First-principles data

DFT-PBEsol predicts that Mn3PtN antiperovskite (in the unit cell of Mn3CuN) has a lowest optical phonon frequency at Γ (imaginary shown as negative) of -121.0 1/cm.